Computed values

| Crystal | Symmetry | Method | Remark | Result |
|---|---|---|---|---|
| Sr2Ni2Zn15 | R-3m | r²SCAN | - | unscreened plasma energy of free electrons 3.93 eV; least unscreened plasma energy over polarisations 3.51 eV; lowest plasmon 12.09 eV; plasmonic quality −ε1/ε2 at 633 nm 0.59; sunlight absorbed by an opaque piece 28 %; daylight through a 10 nm film 21 % |
| Pt₃Mg₂Ge₂ | #160 | r²SCAN | - | width of hyperbolic range 0.00 eV; mean interband ε2 from 800 to 2500 nm 40 |
| Pr2Mo2C3 | P21/c | r²SCAN | - | elastic constant (C44) 73.1 GPa; elastic constant (C55) 52.5 GPa; elastic constant (C66) 80.2 GPa; elastic constant (C15) -7.3 GPa; elastic constant (C25) 6.1 GPa; elastic constant (C35) 25.8 GPa |
| Ba₆AsP₂N | #14 | r2SCAN+SOC | - | valence spin splitting 0.00 meV; valence spin splitting coefficient α 0.00 eV Å; conduction spin splitting 0.00 meV; conduction spin splitting coefficient α 0.00 eV Å |
| Mg2CrWO6 | P1 | r2SCAN+U | - | distance to the next valence band of its spin 1.24 eV |
| Ag₃B₆O₁₀I | #62 | r2SCAN+SOC | - | valence spin splitting 0.00 meV; valence spin splitting coefficient α 0.00 eV Å; conduction spin splitting 0.00 meV; conduction spin splitting coefficient α 0.00 eV Å |
| Ni | I4/mmm | r²SCAN | - | colour CIELAB (L*) 85; colour CIELAB (a*) 2; colour CIELAB (b*) -3; colour CIELAB (C*) 3 |
| C8H10Mn3N8O10 | P21/c | r2SCAN+rVV10 | - | elastic constant (C11) 63.4 GPa; elastic constant (C12) 36.6 GPa; elastic constant (C13) 33.5 GPa; elastic constant (C22) 92.9 GPa; elastic constant (C23) 29.8 GPa; elastic constant (C33) 43.0 GPa |
| CoMgAs | #62 | r²SCAN | - | formation energy -0.36 eV per atom |
| TmNi4Cd | F-43m | r²SCAN | - | field gradient Vzz (Tm) 0.00 ×10²¹ V/m²; field gradient Vzz (Ni) -1.80 ×10²¹ V/m²; field gradient's asymmetry (Ni) 0.00; quadrupole coupling size (Ni) 7.05 MHz; highest NQR line (Ni) 3.52 MHz; field gradient Vzz (Cd) 0.00 ×10²¹ V/m² |
| VFeNiRh | Pmmm | r²SCAN | metallic, and in good metals electrons carry most of the heat | bulk over shear modulus 1.78; longitudinal sound speed 6.26 km/s; transverse sound speed 3.55 km/s; mean sound speed 3.94 km/s; Debye temperature 508 K; minimum lattice thermal conductivity 1.4 W/(m K) |
| SrTlO₂Cl | #11 | r2SCAN shifted to the HSE06 gap | - | onset of direct absorption at 1 per μm 3.89 eV; calculated onset above band gap 0.50 eV; onset of direct absorption at 10 per μm 4.28 eV; direct absorption at 589 nm 0.00 per μm; efficiency of an ideal solar cell 0.5 μm thick by direct absorption 0.1 % |